When the band of the Si-O stretch of OH bonded to Si (mixed with the motion of the slab's own bonds; 2 modes per cell) at the reacting site after the step O-H* + BCl3 → O-BCl2* + HCl on α-cristobalite SiO2(101) with 4.9 single silanols per nm² (1.6 nm² cell) is calculated with r2SCAN+rVV10 (remark: not checked against measurements; the product may have lower forms), the infrared intensity (per cell, field normal to the surface) is 48 km/mol.
We ran rev-vdW-DF2 on the band of the umbrella of CH3 bonded to Ge (one mode per cell) at the reacting site before the step CH3* + H* → CH4(g) (at two bonded surface atoms (Ge-CH3 and Ge-H)) on Si(110) with adsorbed H covering the rest of the surface (1.3 nm² supercell) (remark: not checked against measurements) and found that its infrared intensity (per cell, field normal to the surface) is 1.3 km/mol.
When the band of the antisymmetric N-H stretch of weakly hydrogen-bonded NH2 bonded to Si (one mode per cell) at the reacting site after the step Ru(chd)(CO)3 → Ru(chd)(CO)2* + CO (chd = 1,3-cyclohexadiene) on β-Si3N4(0001) with 6.0 NH2 and 6.0 NH per nm² (1.5 nm² cell) is calculated with PBEsol (remark: not checked against measurements; the product may have lower forms), the infrared intensity (per cell, field normal to the surface) is 8.7 km/mol.